formula, case, theory, remark, result
F-passivated 2×1 Si(100) surface with each dimer atom capped by a single F, "one impact of a neutral 25 eV Ar atom, incident along the normal, aimed at a point 0.1 Å from the highest Si atom, on a line that passes 0.59 Å from F 1.5 Å above the top and 0.10 Å from Si at the top, slab at 0 K, depths below the host's highest atom, negative above it", r2SCAN molecular dynamics, "one trajectory, not a mean", "E_kin,slab(t = 289 fs) 9.44 eV; E_kin,slab(t = 415 fs) 6.41 eV"
(0001) plane of graphite, "one impact of a neutral 14 eV Ar atom, impact at 60° to the surface normal on a slab at 0 K, incoming line at perpendicular distances of 1.74 and 1.03 Å from two uppermost C atoms, depth positive below the highest host atom and negative above", r2SCAN molecular dynamics, "one trajectory, not a mean", "E_kin,slab(t = 1.3 fs) 0.00 eV; E_kin,slab(t = 9.2 fs) 0.00 eV; E_kin,slab(t = 17.1 fs) 0.01 eV; E_kin,slab(t = 25.1 fs) 0.03 eV; E_kin,slab(t = 33.3 fs) 0.18 eV; E_kin,slab(t = 41.9 fs) 0.76 eV"
bare W(100), "one impact of a neutral 15 eV He atom, incident along the normal, on a line that passes 1.45 Å from W at the top and 1.70 Å from W at the top, slab at 0 K, depths below the host's highest atom, negative above it", r2SCAN molecular dynamics, "one trajectory, not a mean", "E_kin,slab(t = 0.5 fs) 0.00 eV; E_kin,slab(t = 2.9 fs) 0.00 eV; E_kin,slab(t = 5.4 fs) 0.00 eV; E_kin,slab(t = 7.9 fs) 0.00 eV; E_kin,slab(t = 10.5 fs) 0.01 eV; E_kin,slab(t = 13.5 fs) 0.06 eV"
bare Pt(111) surface, "one impact of a neutral 4 eV Xe atom, impact at 45° to the surface normal on a slab at 0 K, incoming line at perpendicular distances of 0.97 and 1.34 Å from two uppermost Pt atoms, depth positive below the highest host atom and negative above", r2SCAN molecular dynamics, "one trajectory, not a mean", "E_kin,slab(t = 166.8 fs) 0.52 eV; E_kin,slab(t = 172.8 fs) 0.58 eV; E_kin,slab(t = 244.8 fs) 0.46 eV; E_kin,slab(t = 280.8 fs) 0.39 eV; E_kin,slab(t = 316.8 fs) 0.54 eV; E_kin,slab(t = 388.8 fs) 0.83 eV"
single-layer MoS2 nanosheet, "one impact of a neutral 25 eV Ar atom, θi = 0° from the normal, aim point 0.1 Å off the center of the widest top-layer gap, impact parameter b = 1.73 Å (top S) and 1.87 Å (top S), T_slab = 0 K, depth = 0 at the topmost host atom, positive downward", r2SCAN molecular dynamics, "one trajectory, not a mean", "E_kin,slab(t = 582.7 fs) 8.19 eV"
bare monoclinic HfO2(-111), "one impact of a neutral 25 eV He atom, incident along the normal, aimed at a point 0.1 Å from the highest Hf atom, on a line that passes 1.69 Å from O at the top and 0.10 Å from Hf 0.9 Å below the top, slab at 0 K, depths below the host's highest atom, negative above it", r2SCAN molecular dynamics, "one trajectory, not a mean", "E_kin,slab(t = 13.4 fs) 2.07 eV; E_kin,slab(t = 15.4 fs) 2.02 eV; E_kin,slab(t = 17.3 fs) 1.95 eV; E_kin,slab(t = 57.4 fs) 0.78 eV"
rearranged form of amorphous SiO2 with F, "one impact of a neutral 25 eV Ar atom, incident along the normal, on a line that passes 0.81 Å from F at the top and 1.47 Å from Si 1.3 Å below the top, slab at 0 K, depths below the host's highest atom, negative above it", r2SCAN molecular dynamics, "the total energy wasn't well conserved; one trajectory, not a mean; a learned potential made the glass", "E_kin,slab(t = 37.2 fs) 10.20 eV; E_kin,slab(t = 47.2 fs) 9.08 eV; E_kin,slab(t = 98.4 fs) 7.75 eV; E_kin,slab(t = 235.2 fs) 9.41 eV; E_kin,slab(t = 352 fs) 5.82 eV; E_kin,slab(t = 522.2 fs) 4.09 eV"
"initially bare Cu(111), after adding 9.1 Cl per nm²", "one impact of a neutral 25 eV Ar atom, incident along the normal, on a line that passes 0.30 Å from Cu 0.5 Å below the top and 1.30 Å from Cu 2.5 Å below the top, slab at 0 K, depths below the host's highest atom, negative above it", r2SCAN molecular dynamics, "one trajectory, not a mean", "E_kin,slab(t = 165.8 fs) 6.19 eV"